Simulation summary

## W4Rh5Zn (#123), (101) facet, 8.2-Å-thick slab
AM05 results
remark: doubtful: it includes the strain energy of another functional's geometry
surface energy per unit area: 3.33 J/m²